Sb2Te3, recoiling Sb atom, tetradymite structure, bonded to 6 Te, 140-atom cell at 0 K, at r2SCAN+rVV10's lattice, kicked along [-0.38 -0.62 1 0.15], 31° from pointing at a bonded neighbour, on a line that passes 1.5 Å from the Te atom 2.6 Å ahead; r2SCAN molecular dynamics; maximum excursion d_max of the primary knock-on atom (PKA) following a recoil of 6.91 eV: 2.28 Å; maximum excursion d_max of the primary knock-on atom (PKA) following a recoil of 7.57 eV: 2.87 Å; maximum excursion d_max of the primary knock-on atom (PKA) following a recoil of 8.29 eV: 3.13 Å
4H-SiC(0001) with a full H monolayer on the surface Si atoms, after 6.1 nm⁻² of the H have been replaced by I, surface unit cell of 0.98 nm²; HSE06//r2SCAN+rVV10 (remark: on the hexagonally stacked one of this polytype's two terraces; r2SCAN+rVV10 missed its lab check on level shifts); surface-modification-induced change in vacuum level relative to the electrostatic potential at the slab center: 0.32 eV
reaction Mo(CH2CHCH2)Cp(CO)2* → MoCp(CO)2* + CH2CHCH2* on Mo(321) precovered with 1.8 CH2CHCH2 per nm², 1.67 nm² surface supercell; harmonic transition-state theory on RPBE//rev-vdW-DF2 (remark: the barrier may be far too high, as the path may not begin at the reactant's lowest pose; the layer rearranges into a higher form than its reference, and a lower one may exist; the search may have missed a lower arrangement of the layer; the saddle is mainly another motion than the bond's breaking; may be too fast, as any rise to the separated fragments isn't counted); decadic logarithm of the reactive sticking coefficient at 300 °C in the absence of blocking by the layer: -1.5
m-hafnium dioxide, S-on-O substitution next to a Ba-on-Hf substitution, charge -1, spin 1/2, on the O site with 3 Hf at a mean 2.08 Å, about C1 symmetry, nucleus: Hf with 7 O at 2.05 to 2.24 Å and 1 S at 2.71 Å, 2.71 Å from the atom with the most spin; DFT-HSE06 (remark: this charge is never the stable one); integrated spin magnetization in the atom's Voronoi volume: -0.006 electrons; d contribution to the site's PAW-sphere spin magnetisation: -0.006 electrons
MgZnO2 (Pmc21) with Ge on 12.5% of the Mg sites (2.6×10²¹ cm⁻³), ordered alloy, periodic array of neutral dopants, at the undoped r2SCAN lattice, no spin-orbit coupling; DFT-r2SCAN (remark: not checked against measurements; the host is distorted throughout the cell; the valence band edge is ill-defined); calculated centroid of the lowest in-gap impurity band above the VBM: 0.15 eV; calculated minimum energy of the lowest impurity band in the band gap, measured from the valence band maximum: 0.06 eV; calculated lowest gap impurity band, upper edge above the VBM: 0.23 eV; occupation of the lowest impurity band in the band gap: 100 %; localisation on the Ge atom of the lowest in-gap impurity band: 0.0 %; projection onto Ge's neighbours of the lowest-lying in-gap impurity band: 22 %
amorphous In-Ga-Zn-O (In:Ga:Zn = 10:1:1), O atom (bonded to 4 In at 2.09 to 2.25 Å), pristine, quenched model 7; HSE06 on r2SCAN geometries (remark: such values missed their lab check; a learned potential made the glass); ¹⁷O quadrupolar coupling constant C_Q: -3.77 MHz
superlattice built from repeated rutile TiO2/GeO2 (101) bilayers, 2/2 periodicity in cation planes, lattice fixed at its zero-stress parameters, space group P21/c, directions as in ideal rutile, single domain at T = 0 K; r2SCAN+rVV10 with PBEsol's Born charges and ε∞ (remark: this method missed its lab check; undoped rutile TiO2 comes out much too soft); average static permittivity ⟨ε_s⟩: 31.2; static k value (out of plane): 23.5; static relative permittivity along the a axis: 29.7; static κ along the b axis: 39.2; zero-frequency relative permittivity for E ∥ c: 24.6
monoclinic gallia, Si-on-Ga substitution next to a Li-on-Ga substitution, charge state -1, on 4-fold and 6-fold coordinated Ga sites, C1 symmetry; DFT-r2SCAN; average Si–O bond length over 4 bonds to the defect Si: 1.647 Å; total spin magnetic moment: 0 μB
gas-phase dissociative ionization e⁻ + Si(CH2tBu)Cl3 → SiCl3 + CH2tBu⁺ (rearranged) + 2 e⁻; CCSD(T)//ωB97X-D3(BJ) (remark: not checked against measurements); 0 K thermochemical limit for the reaction: 10.51 eV
wurtzite ZnO (P63mc), Mg on Zn's site next to interstitial Li, charge +1, Cs symmetry, local vibrational mode: the 3rd highest of 5, in a phonon gap; HSE06 at r2SCAN's lattice (remark: its lab check passed, but had no case like this); harm. freq.: 318 cm-1
amorphous In-Ga-Zn-O (In:Ga:Zn = 2:1:2), In atom (bonded to 4 O; to 5 O without the defect; 2.59 Å from the defect) at interstitial H (charge -1; as a hydroxyl; nearest metals In at 2.6 Å, In at 2.7 Å, Ga at 2.7 Å, In at 2.8 Å and In at 3.0 Å); LAK on r2SCAN geometries (remark: such values missed their lab check, which had only other elements; a learned potential made the glass; it may ionize in a larger cell; metals trap two of the electrons, and in HSE06 such forms are almost never as stable as charge +1; includes a lasting rearrangement of the glass; the sign means little, as η is near 1); ¹¹⁵In NQCC (C_Q): -159 MHz
diffusion of the Si vacancy along the coincidence interface of Si-terminated NiSi2(111) with Ta-terminated WC-type TaN(0001), coincidence-site match of 7:12 surface cells, θ = 10.9°, TaN strain -1%, -1%; DFT-PBEsol (remark: the same calculation in r2SCAN missed its lab check; an idealized interface); ΔE_seg (reference: same defect in bulk NiSi2, negative = segregation favored): 0.04 eV
gallium mononitride, Mg-on-Ga substitution next to a Ca-on-Ga substitution, charge 0, spin 1, about C1 symmetry, nucleus: Mg with 4 N at 2.00 to 2.09 Å, part of the defect, 2.09 Å from the atom with the most spin; DFT-HSE06; ²⁵Mg NQCC: 11.3 MHz; quadrupolar asymmetry parameter η_Q: 0.31; integrated spin magnetization in the atom's Voronoi volume: 0.001 electrons; atomic s spin population ρ_s (PAW sphere): -0.002 electrons; p-orbital spin population in the atom's PAW sphere: -0.001 electrons; d contribution to the site's PAW-sphere spin magnetisation: 0.002 electrons
Rh monomer on Pt(100); r2SCAN+rVV10 (remark: this method missed its lab check on metal adatoms; functionals disagree on its spin); adatom adsorption energy, E_ads = E(slab+atom) − E(slab) − E(atom): -5.160 eV
alpha-Al2O3 (R-3c), C on O's site next to Y on Al's site, charge +1, spin 1/2, about C1 symmetry, nucleus: C with 1 O at 1.54 Å, 3 Al at 1.98 to 2.10 Å and 1 Y at 2.49 Å, part of the defect and with the most spin; PBEsol on HSE06 geometries (remark: a lower, rearranged state exists); isotropic ¹³C hyperfine coupling constant: 58.6 MHz; ¹³C anisotropic hyperfine parameter b (A∥ = a + 2b): 65.2 MHz; integrated spin magnetization in the atom's Voronoi volume: 0.649 electrons
a parallel bilayer of H-WTe2 on SnS2 in AbC CaC stacking, sites lettered from the bottom, anions in capitals, strained to a common lattice; DFT (LDA) (remark: not checked against measurements; rough, as the gap is nearly or fully closed); energy relative to AbC AbA stacking: 79.56 meV per unit cell; vertical distance between the nearest atomic planes of adjacent layers: 3.863 Å; electrostatic potential difference (vacuum above minus vacuum below): 290.7 mV